* clean TiN(100) surface, surface Ti atom (bonded to 5 N, and to F of the adsorbate; 0.1 Å above the adsorbate-free surface's top heavy atom) beside reacted HF (split into F (on Ti) and H (on Ti)), at a coverage of 0.86/nm²: PBEsol ΔSCF on r²SCAN+rVV10 geometries (remark: its lab check passed, but had no case like this; other products may be lower) titanium 2p3/2 core-electron binding energy shift (ΔCEBE) from the same level in the substrate 0.81 eV